Simulation summary

Formula, Symmetry, Method, Result
Sr3Sm2Zr4F28, "P2_1/c, #14", PBE0, volume 20.4 Å³ per atom
Y2ScAlO6, "P2_1/c, #14", r2SCAN, theoretical band gap 5.09 eV